We ran r2SCAN on the (100) surface of MgNiO3 (Pnma) (10.2 Å film) and found that its surface energy per unit area is 1.71 J m-2.

We ran HSE12 on a (001) slab of HfTi₅In₆ (Immm, no. 71) (12.6 Å film) (remark: doubtful: it includes the strain energy of another functional's geometry) and found that its surface energy per unit area is 1.55 J m-2.

When a (11-20) slab of hcp gold (P6₃/mmc, no. 194) (8.6 Å film) is calculated with mBEEF (remark: doubtful: it includes the strain energy of another functional's geometry), the surface energy per unit area is 0.74 J m-2. Experimentally, Au (Fm-3m) has a mean surface energy of 1.41 J/m² (near melting point).

We ran PBEsol on a (010) slab of Sc₃TaNb₂C₆ (C2/m, no. 12) (14.3 Å film) and found that its surface energy per unit area is 3.23 J m-2.

We ran HSE12 on the (11-20) surface of RbKZn2P2 (P-3m1) (4.0 Å film) (remark: doubtful: it includes the strain energy of another functional's geometry) and found that its surface energy per unit area is 0.42 J m-2.

We ran PBEsol on a (100) slab of Ti₃Zr₂C₂N₃ (C2/m, no. 12) (4.5 Å film) and found that its surface energy per unit area is 4.06 J m-2.

We ran vdW-DF-C09 on a (100) slab of HgTl₄S₂ (P-1, no. 2) (3.9 Å film) (remark: doubtful: it includes the strain energy of another functional's geometry) and found that its surface energy per unit area is 0.36 J m-2.

When a (010) slab of SrZnGa (Imm2, no. 44) (11.3 Å film) is calculated with HISS (remark: doubtful: it includes the strain energy of another functional's geometry), the surface energy per unit area is 0.85 J m-2.

We ran r2SCAN on a (11-20) slab of InAl₃As₂Sb₂ (R3m, no. 160) (4.3 Å film) and found that its surface energy per unit area is 0.52 J m-2.

We ran BEEF-vdW on a (100) slab of Ti₅MoCu₂ (I4/mmm, no. 139) (11.1 Å film) (remark: doubtful: it includes the strain energy of another functional's geometry) and found that its surface energy per unit area is 1.95 J m-2.

We ran HSE06 on a (110) slab of MgScAu₂ (Fm-3m, no. 225) (11.7 Å film) (remark: doubtful: it includes the strain energy of another functional's geometry) and found that its surface energy per unit area is 1.11 J m-2.

When a (001) slab of Ti₈Zn (I4/mmm, no. 139) (3.9 Å film) is calculated with r2SCAN, the surface energy per unit area is 1.67 J m-2.